Calculated properties

- monoclinic GaInSe2Te3 in #8, temperature: 300, bands: hse06, carriers: electrons, doping: 19: r2SCAN's bands fitted to HSE06's (with spin-orbit coupling) band gap of the bands used, in HSE06 with spin-orbit coupling 0.95 eV
- orthorhombic GaSbTe in #62, temperature: 600, bands: hse06, carriers: electrons, doping: 19: r2SCAN's bands fitted to HSE06's (with spin-orbit coupling) band gap of the bands used, in HSE06 with spin-orbit coupling 0.57 eV
- monoclinic diindium triselenide (In2Se3) in #4, temperature: 600, bands: hse06, carriers: electrons, doping: 19: r2SCAN's bands fitted to HSE06's (with spin-orbit coupling) band gap of the bands used, in HSE06 with spin-orbit coupling 1.13 eV
- Zr10Co9CuSn2Bi8 in P-4, temperature: 900, bands: hse06, carriers: electrons, doping: 19: r2SCAN's bands fitted to HSE06's (with spin-orbit coupling) band gap of the bands used, in HSE06 with spin-orbit coupling 1.09 eV
- RhPTe in P213, temperature: 600, bands: hse06, carriers: electrons, doping: 21: r2SCAN's bands fitted to HSE06's (with spin-orbit coupling) band gap of the bands used, in HSE06 with spin-orbit coupling 1.16 eV
- orthorhombic AlP3Si in #62, temperature: 600, bands: hse06, carriers: electrons, doping: 19: r2SCAN's bands fitted to HSE06's (with spin-orbit coupling) band gap of the bands used, in HSE06 with spin-orbit coupling 0.87 eV
- triclinic Ag3Cu3P2S8 in #1: r2SCAN's bands fitted to HSE06's (with spin-orbit coupling) band gap of the bands used, in HSE06 with spin-orbit coupling 2.34 eV
- orthorhombic Bi4S3Se3 in #26: r2SCAN's bands fitted to HSE06's (with spin-orbit coupling) band gap of the bands used, in HSE06 with spin-orbit coupling 1.11 eV